1. GaBAs2 (P-4m2), Te substituting for B, 1 in 8: PBE+D3 (remark: doubtful: the moment doesn't fit the electron count, so bands are partly filled on this k-mesh) net spin magnetization integrated over the cell 0.757 μ_B, maximum local spin moment 0.110 μ_B
2. K$_{2}$PdCl$_{4}$ (potassium tetrachloropalladate(II)) (P4/mmm), neutral vacant K site (VK), biaxial ε$_{∥}$ = +0.75% on (001), 28 atoms/cell: vdW-DF-cx net spin magnetization integrated over the cell 1 μ_B, maximum local spin moment 0.130 μ_B
3. Ca6N2SbAs (Fm-3m), neutral Ca interstitial, 30-atom cell: GGA-PBE (remark: doubtful: the moment doesn't fit the electron count, so bands are partly filled on this k-mesh) net spin magnetization integrated over the cell 0.732 μ_B, maximum local spin moment 0.060 μ_B
4. ZnRh$_{2}$O$_{4}$ (zinc rhodium oxide) (Fd$\bar{3}$m), neutral vacant Rh site (VRh), supercell of 56 atoms: GGA-PBE net spin magnetization integrated over the cell 0.999 μ_B, maximum local spin moment 0.084 μ_B
5. Sc$_{3}$InN$_{4}$ (Pmmm), C dopant on a N site (CN) (site 3 of 5), 1 out of 16: r²SCAN (remark: doubtful: the moment doesn't fit the electron count, so bands are partly filled on this k-mesh) net spin magnetization integrated over the cell 0.753 μ_B, maximum local spin moment 0.216 μ_B
6. Zn$_{3}$SSe$_{2}$ (P3m1), neutral vacant Zn site (VZn) (next to 1 S and 3 Se), supercell of 24 atoms: PBEsol+D3(BJ)+U (remark: doubtful: the moment doesn't fit the electron count, so bands are partly filled on this k-mesh) net spin magnetization integrated over the cell 0.606 μ_B, maximum local spin moment 0.086 μ_B
7. KLaTi$_{2}$O$_{6}$ (Amm2), F dopant on an O site (FO) (site 3 of 3), 1 out of 18: PBE+U (remark: doubtful) net spin magnetization integrated over the cell 0.000 μ_B, maximum local spin moment 0.000 μ_B
8. AlBN2 (Pmc21), Hg substituting for Al, 25% Hg: PBE+rVV10L (remark: doubtful: the moment doesn't fit the electron count, so bands are partly filled on this k-mesh) net spin magnetization integrated over the cell 0.862 μ_B, maximum local spin moment 0.196 μ_B
9. NaI (sodium iodide) (Fm$\bar{3}$m), Te dopant on an I site (TeI), 25% Te substitution: GGA-PBEsol net spin magnetization integrated over the cell 1 μ_B, maximum local spin moment 0.391 μ_B
10. cubic Li3Bi (Fm-3m), Ca substituting for Li (next to 4 Bi and 4 Li), 1 in 24: LDA (remark: doubtful) net spin magnetization integrated over the cell 0.000 μ_B, maximum local spin moment 0.000 μ_B
11. TiO$_{2}$ (titanium dioxide) (P6$_{4}$22), F dopant on an O site (FO), 5.56% F substitution: r²SCAN net spin magnetization integrated over the cell 1 μ_B, maximum local spin moment 0.210 μ_B
12. Ge$_{6}$Si (C2/m), neutral vacant Ge site (VGe) (site 5 of 6), supercell of 42 atoms: GGA-PBE (remark: doubtful) net spin magnetization integrated over the cell 0.379 μ_B, maximum local spin moment 0.053 μ_B
13. zinc-blende ZnS, neutral vacant Zn site (VZn), supercell of 32 atoms: LDA (remark: doubtful: the moment doesn't fit the electron count, so bands are partly filled on this k-mesh) net spin magnetization integrated over the cell 0.881 μ_B, maximum local spin moment 0.136 μ_B
14. BaPbTi$_{2}$O$_{6}$ (I4mm), neutral Ti self-interstitial (Ti$_\text{i}$), supercell of 30 atoms: GGA-PBEsol (remark: doubtful: the moment doesn't fit the electron count, so bands are partly filled on this k-mesh) net spin magnetization integrated over the cell 1.085 μ_B, maximum local spin moment 0.390 μ_B
15. Mg$_{2}$Zn$_{2}$S$_{3}$Se (P3m1), P dopant on a Se site (PSe), 1 out of 4: r²SCAN (remark: doubtful: the moment doesn't fit the electron count, so bands are partly filled on this k-mesh) net spin magnetization integrated over the cell 0.556 μ_B, maximum local spin moment 0.134 μ_B
16. Ba3SrS4 (Pm-3m), neutral Sr interstitial, 32-atom cell: GGA-PBEsol (remark: doubtful: the moment doesn't fit the electron count, so bands are partly filled on this k-mesh) net spin magnetization integrated over the cell 0.958 μ_B, maximum local spin moment 0.070 μ_B